First-principles data

formula  symmetry  system  theory  remark  result
trigonal Ba1 Ca4 Sr2  P3m1  -  PET-MAD-S 1.6 (machine-learned potential)  -  lowest optical phonon at the zone centre (negative if imaginary) 22.23 cm⁻¹
fergusonite YTaO₄  C2/c  iron at the tantalum position (FeTa), 1 in every 4 substituted  optB86b-vdW+U  -  net spin moment of the cell 3 μB; largest spin moment on one atom 2.975 μB
trigonal Ba3 Ge2 Ni1 O8  P-3m1  aluminum at the germanium position (AlGe), 1 in every 4 substituted  r2SCAN  doubtful: two programs disagree under PBEsol  net spin moment of the cell 5 μB
tetragonal As2 Ca1 Co1 Ru1(100) surface  I-4m2  7.9 Å slab  HSE12s  -  density of states within about 0.2 eV of the Fermi level 0.398 states/eV per atom
tetragonal Cd3 Se1 Te4 Zn2  I-4m2  -  LDA  -  calculated smallest direct gap 0.549 eV
Pt3Ag5  P4/mmm  (110) surface, 9.9 Å film  PBEsol  -  surface energy 1.50 J/m²
monoclinic S3 Zr1  P2₁/m  2D slab, 1-layer slab  r2SCAN+D3(BJ)  -  cleavage energy 0.37 J/m²
monoclinic Ca2 Mn1 Se4 Sn1  P2/m  neutral interstitial oxygen atom (Oᵢ), calculated in a cell of 32 atoms  r2SCAN+rVV10  -  net spin moment of the cell 20 μB; largest spin moment on one atom 4.576 μB
AgHg2AlTe4  I-42m  -  MS2  doubtful: it includes the strain energy of another functional's geometry  formation energy -0.27 eV per atom
tetragonal Hg1 K2 Sn1 Te4  I-42m  -  vdW-DF3-opt1  -  volume 33.0 Å³ per atom
rhombohedral Ag8 Cu1(0001) surface  R-3  20.8 Å slab  r2SCAN+SOC  -  work function 4.35 eV
orthorhombic Au5 In2 Pd1  Pbam  neutral vacancy on the gold sublattice (VAu) (site 2 of 3), 32-atom cell, chemical potentials of the pure elements  r2SCAN  -  formation energy 0.16 eV
trigonal Al1 Co1 Rh1 Ru1(11-20) surface  P3m1  4.1 Å slab  r2SCAN+rVV10  -  density of states within about 0.2 eV of the Fermi level 0.757 states/eV per atom; spin polarisation near the Fermi level -33.09 %; largest spin moment on one atom 2.217 μB
orthorhombic In1 Mg5(100) surface  Amm2  8.1 Å slab  HSE03  doubtful  density of states within about 0.2 eV of the Fermi level 0.321 states/eV per atom
BaCa2Zn2Ga2  R-3m  -  PET-MAD-S 1.6 (machine-learned potential)  -  bulk modulus 34 GPa
monoclinic Ag1 Au1 Cd4 Ga2 O8  C2  -  SevenNet-0 (machine-learned potential)  -  formation energy -1.04 eV per atom
monoclinic K1 S4 Si1 Y1  P2₁  bismuth at the silicon position (BiSi), 1 in every 4 substituted  r2SCAN  -  net spin moment of the cell 1 μB; largest spin moment on one atom 0.308 μB
Ba2Pt3Cu  R-3m  -  SevenNet-0 (machine-learned potential)  -  volume 21.6 Å³ per atom
cubic Al1 Fe1 Ru1 Ta1  F-43m  -  PBEsol+DMFT  -  largest lasting moment of a d shell in the paramagnet 0.094 μB; largest instantaneous moment of a d shell 1.643 μB
orthorhombic Ag1 Ba4 Cu1 O8  Cmmm  -  OFR2  doubtful: it includes the strain energy of another functional's geometry  formation energy -1.82 eV per atom
Cs2V5O13  I4mm  neutral O vacancy (site 3 of 4), 40-atom cell, from the pure elements  r2SCAN+rVV10  doubtful: it includes the strain energy of another functional's geometry  formation energy 4.19 eV
triclinic Pb4 S2 Se1 Te1  P-1  bismuth at the tellurium position (BiTe), 1 in every 4 substituted  r2SCAN+SOC  doubtful: it includes the strain energy of another functional's geometry  substitution energy 1.53 eV
trigonal Ag2 Sr1 Te2(10-11) surface  P-3m1  14.2 Å slab  HSE06  -  surface energy 0.19 J/m²
Cl6 Cs2 Fe1 Li1  -  slab cut parallel to the (110) plane, thickness ≈ 14 Å, F substituted for the outermost Cl  HSE06  -  calculated band gap 3.05 eV